First-principles data

compound	symmetry	case	theory	ionisation energy [eV]
ordered In0.6Ga0.4As0.8Sb0.2(010) slab	Cm	6.4 Å thick	HISS	5.50